1. alpha-alumina in R-3c, substitutional Ge on the Al site, charge -2, spin 1/2, about C3 symmetry, nucleus: Al with 6 O at 1.86 to 1.97 Å, 3.21 Å from the atom with the most spin: r2SCAN on HSE06 geometries (remark: this charge is never the stable one; the isotropic part lacks core polarization) isotropic ²⁷Al hyperfine coupling a -3.93 MHz, axial ²⁷Al hyperfine coupling b (A∥ = a + 2b) 0.52 MHz
2. aluminum nitride, Al-on-N antisite defect, charge 0, spin 1, about C3v symmetry, nucleus: Al with 3 N at 1.90 Å and 1 Al at 2.29 Å, 2.29 Å from the atom with the most spin: r2SCAN on HSE06 geometries (remark: the isotropic part lacks core polarization) isotropic ²⁷Al hyperfine coupling a -19.6 MHz, axial ²⁷Al hyperfine coupling b (A∥ = a + 2b) -1.14 MHz